{"compound": "Ca2Cu4PtGe3", "space_group": "P-4m2", "system": "neutral Ge vacancy (4-fold site), 30-atom cell", "method": "DFT-r2SCAN", "average outward relaxation of the first-neighbor shell around the defect [Å]": 0.015, "maximum host-atom displacement Δr_max [Å]": 0.111}
{"compound": "Ir3Ni", "space_group": "Pmmm", "system": "neutral Ni-on-Ir antisite (next to 10 Ir and 2 Ni), 32-atom cell", "method": "DFT-r2SCAN", "average outward relaxation of the first-neighbor shell around the defect [Å]": -0.014, "maximum host-atom displacement Δr_max [Å]": 0.028}
{"compound": "Ta3Nb2CrC6", "space_group": "P3m1", "system": "neutral tantalum antisite on the niobium site (site 2 of 2), 48-atom simulation cell", "method": "DFT-r2SCAN", "average outward relaxation of the first-neighbor shell around the defect [Å]": -0.015, "maximum host-atom displacement Δr_max [Å]": 0.017}
{"compound": "Pt2PdGe", "space_group": "Fmmm", "system": "neutral germanium antisite on the palladium site, 32-atom simulation cell", "method": "DFT-r2SCAN", "average outward relaxation of the first-neighbor shell around the defect [Å]": 0.009, "maximum host-atom displacement Δr_max [Å]": 0.192}
{"compound": "Rb2GeAs2", "space_group": "Ibam", "system": "neutral vacant arsenic site, 30-atom simulation cell", "method": "DFT-r2SCAN", "average outward relaxation of the first-neighbor shell around the defect [Å]": -0.085, "maximum host-atom displacement Δr_max [Å]": 0.303}
{"compound": "ScZn3GaO6", "space_group": "R3m", "system": "neutral vacant zinc site (site 3 of 3), 33-atom simulation cell", "method": "DFT-r2SCAN", "average outward relaxation of the first-neighbor shell around the defect [Å]": 0.273, "maximum host-atom displacement Δr_max [Å]": 0.329}
{"compound": "Be17Ta2", "space_group": "R-3m", "system": "neutral vacant beryllium site (12-fold site), 38-atom simulation cell", "method": "DFT-r2SCAN", "average outward relaxation of the first-neighbor shell around the defect [Å]": -0.006, "maximum host-atom displacement Δr_max [Å]": 0.056}
{"compound": "NbSi4C5", "space_group": "I-4m2", "system": "neutral silicon antisite on the niobium site, 50-atom simulation cell", "method": "DFT-r2SCAN", "average outward relaxation of the first-neighbor shell around the defect [Å]": -0.136}
{"compound": "SrCo2Zn3", "space_group": "P6/mmm", "system": "neutral Co vacancy, 36-atom cell", "method": "DFT-r2SCAN", "average outward relaxation of the first-neighbor shell around the defect [Å]": -0.028, "maximum host-atom displacement Δr_max [Å]": 0.180}
{"compound": "Pt5Pd3", "space_group": "R-3m", "system": "neutral vacant palladium site, 32-atom simulation cell", "method": "DFT-r2SCAN", "average outward relaxation of the first-neighbor shell around the defect [Å]": -0.063, "maximum host-atom displacement Δr_max [Å]": 0.070}
{"compound": "Sc5PtNi4", "space_group": "P4/mmm", "system": "neutral vacant scandium site (site 3 of 3), 40-atom simulation cell", "method": "DFT-r2SCAN", "average outward relaxation of the first-neighbor shell around the defect [Å]": 0.000, "maximum host-atom displacement Δr_max [Å]": 0.348}
{"compound": "Zr2Nb2C3", "space_group": "R-3m", "system": "neutral vacant carbon site (next to 6 Nb), 28-atom simulation cell", "method": "DFT-r2SCAN", "average outward relaxation of the first-neighbor shell around the defect [Å]": 0.068, "maximum host-atom displacement Δr_max [Å]": 0.075}
{"compound": "Y2Pt3PdGa4", "space_group": "P-4m2", "system": "neutral Pt vacancy (4-fold site), 30-atom cell", "method": "DFT-r2SCAN", "average outward relaxation of the first-neighbor shell around the defect [Å]": -0.219, "maximum host-atom displacement Δr_max [Å]": 0.230}
{"compound": "Ca2TiPt3Si4", "space_group": "P-4m2", "system": "neutral vacant silicon site (site 2 of 3), 40-atom simulation cell", "method": "DFT-r2SCAN", "average outward relaxation of the first-neighbor shell around the defect [Å]": 0.061, "maximum host-atom displacement Δr_max [Å]": 0.080}
{"compound": "Mg2InVO6", "space_group": "R3", "system": "neutral vacant indium site, 40-atom simulation cell", "method": "DFT-PBEsol", "average outward relaxation of the first-neighbor shell around the defect [Å]": 0.193, "maximum host-atom displacement Δr_max [Å]": 0.211}
{"compound": "MgCd3Zn2O6", "space_group": "Cm", "system": "neutral cadmium antisite on the zinc site (site 1 of 2), 24-atom simulation cell", "method": "DFT-r2SCAN", "average outward relaxation of the first-neighbor shell around the defect [Å]": 0.168, "maximum host-atom displacement Δr_max [Å]": 0.214}